DFT results

formula & symmetry & theory & result \\
\hline
BaSn3 & P6_3/mmc & r2SCAN+rVV10 & particle elongation (Gibbs–Wulff construction) 1; flatness of the Wulff construction 1.22; Wulff area ratio A_{hkl}/A_total for the dominant form 47 %; weighted surface energy of the Wulff shape 0.522 J/m²; E_f of a 5 nm nanoparticle -0.411 eV atom⁻¹; sphericity of the equilibrium crystal shape 0.95 \\
C54 TiGe2 & Fddd & r²SCAN & particle elongation (Gibbs–Wulff construction) 1.19; flatness of the Wulff construction 1.049; Wulff area ratio A_{hkl}/A_total for the dominant form 52 %; weighted surface energy of the Wulff shape 1.34 J/m²; E_f of a 5 nm nanoparticle -0.226 eV atom⁻¹; sphericity of the equilibrium crystal shape 0.95 \\
Au4In3Sn2Sb & P3m1 & r2SCAN+rVV10 & particle elongation (Gibbs–Wulff construction) 1.03; flatness of the Wulff construction 1; Wulff area ratio A_{hkl}/A_total for the dominant form 22 %; weighted surface energy of the Wulff shape 0.802 J/m²; E_f of a 5 nm nanoparticle -0.020 eV atom⁻¹; sphericity of the equilibrium crystal shape 0.98 \\
Y4Te2Se & R-3m & r²SCAN & particle elongation (Gibbs–Wulff construction) 1.2; flatness of the Wulff construction 1; Wulff area ratio A_{hkl}/A_total for the dominant form 100 %; weighted surface energy of the Wulff shape 0.461 J/m²; E_f of a 5 nm nanoparticle -1.302 eV atom⁻¹; sphericity of the equilibrium crystal shape 0.80 \\
MgPt3O6 & Cmmm & r²SCAN & particle elongation (Gibbs–Wulff construction) 1.14; flatness of the Wulff construction 1.3; Wulff area ratio A_{hkl}/A_total for the dominant form 53 %; weighted surface energy of the Wulff shape 1.639 J/m²; E_f of a 5 nm nanoparticle -0.979 eV atom⁻¹; sphericity of the equilibrium crystal shape 0.89 \\
Zr2GeTe & R3m & r2SCAN+rVV10 & particle elongation (Gibbs–Wulff construction) 1; flatness of the Wulff construction 1.13; Wulff area ratio A_{hkl}/A_total for the dominant form 64 %; weighted surface energy of the Wulff shape 1.23 J/m²; E_f of a 5 nm nanoparticle -0.754 eV atom⁻¹; sphericity of the equilibrium crystal shape 0.88 \\
Ti4NiSb2 & I4/mcm & r²SCAN & particle elongation (Gibbs–Wulff construction) 1.4; flatness of the Wulff construction 1; Wulff area ratio A_{hkl}/A_total for the dominant form 55.8 %; weighted surface energy of the Wulff shape 1.19 J/m²; E_f of a 5 nm nanoparticle -0.337 eV atom⁻¹; sphericity of the equilibrium crystal shape 0.90 \\
Ti2MoB6 & P6/mmm & r²SCAN & particle elongation (Gibbs–Wulff construction) 1; flatness of the Wulff construction 1.05; Wulff area ratio A_{hkl}/A_total for the dominant form 95 %; weighted surface energy of the Wulff shape 2.359 J/m²; E_f of a 5 nm nanoparticle -0.693 eV atom⁻¹; sphericity of the equilibrium crystal shape 0.90 \\
Ba3Tl2O & Cmcm & r2SCAN+rVV10 & particle elongation (Gibbs–Wulff construction) 1.07; flatness of the Wulff construction 1; Wulff area ratio A_{hkl}/A_total for the dominant form 24 %; weighted surface energy of the Wulff shape 0.52 J/m²; E_f of a 5 nm nanoparticle -1.085 eV atom⁻¹; sphericity of the equilibrium crystal shape 0.96 \\
ErTa3C4 & Cmmm & r²SCAN & particle elongation (Gibbs–Wulff construction) 1.06; flatness of the Wulff construction 1.01; Wulff area ratio A_{hkl}/A_total for the dominant form 68 %; weighted surface energy of the Wulff shape 1.53 J/m²; E_f of a 5 nm nanoparticle -0.528 eV atom⁻¹; sphericity of the equilibrium crystal shape 0.81 \\
Fe4Al3 & I4/mmm & r²SCAN & particle elongation (Gibbs–Wulff construction) 1; flatness of the Wulff construction 1.29; Wulff area ratio A_{hkl}/A_total for the dominant form 42 %; weighted surface energy of the Wulff shape 1.70 J/m²; E_f of a 5 nm nanoparticle -0.013 eV atom⁻¹ \\
ThBC & P4122 & r²SCAN & particle elongation (Gibbs–Wulff construction) 1.37; flatness of the Wulff construction 1; Wulff area ratio A_{hkl}/A_total for the dominant form 45 %; weighted surface energy of the Wulff shape 1.35 J/m²; E_f of a 5 nm nanoparticle -0.399 eV atom⁻¹; sphericity of the equilibrium crystal shape 0.85 \\